Computed values

YSc2In2N5 (I4/mmm) was studied in SevenNet-0 (machine-learned potential) (remark: without LO-TO splitting), where its highest optical phonon frequency at Γ equals 538 1/cm.
Within HISS, LaLuO8V2 (I-4m2, tetragonal) (at the lattice parameters of LuInV2O8) is found to have a frequency of the lowest Γ-point optical mode (negative values denote imaginary frequencies) of -129.9 1/cm.
Within HSE06, B2BaGeO6 (R-3, rhombohedral) (+1.5% axial strain along [0001] at fixed cross-section) is found to have a calculated minimum direct energy gap of 6.429 eV.
F2SeTh (Pmmn, orthorhombic) was studied in PBEsol, where its ΔHf equals -3.23 eV per atom.